PET-OMat-S+D3(BJ) (machine-learned potential) run on GaTe, atomically thin sheet, 180°-twisted bilayer with Te in the hollow position finished: binding energy of the two layers = 0.302 J/m²
PET-MAD-S 1.6+D3(BJ) (machine-learned potential) run on InGaSe2, sheet, two layers, parallel, Se over Se finished: binding energy of the two layers = 0.168 J/m²
PET-OMAD-S+D3(BJ) (machine-learned potential) run on InGaS2, atomically thin sheet, parallel-stacked bilayer, S on top of In finished: binding energy of the two layers = 0.441 J/m²
PBE+D3(BJ) run on MoSe2, atomically thin sheet, 2L, θ = 180°, Se atop Se finished: binding energy of the two layers = 0.363 J/m²
PBE+D3(BJ) run on AsSbSe2Te, atomically thin sheet, parallel bilayer, Se-on-Se stacking finished: binding energy of the two layers = 0.241 J/m²
PBE+D4 run on MgCl2, atomically thin sheet, 2L, θ = 180°, Cl atop Cl finished: binding energy of the two layers = 0.104 J/m²
PBE+D3(BJ) run on GaSe, atomically thin sheet, 2L, θ = 180°, Se atop Se finished: binding energy of the two layers = 0.196 J/m²
PBE+D3(BJ) run on Bi2Se3, atomically thin sheet, parallel bilayer, Se-on-Se stacking finished: binding energy of the two layers = 0.221 J/m²